* B3 H15 N1 Y1 (Cmc2_1): r²SCAN+rVV10 calculated monolayer band gap 4.72 eV, calculated monolayer direct band gap 4.73 eV
* Co1 Nb2 Se6 (C2/m): r²SCAN+rVV10 calculated monolayer band gap 0.00 eV
* I4 Li1 O12 Pd1 (P-1): r²SCAN+rVV10 calculated monolayer band gap 1.15 eV, calculated monolayer direct band gap 1.16 eV, calculated E_g (monolayer, with SOC) 1.14 eV
* Cl1 Cu1 Te2 (P2_1/c): HSE06 calculated monolayer band gap 1.87 eV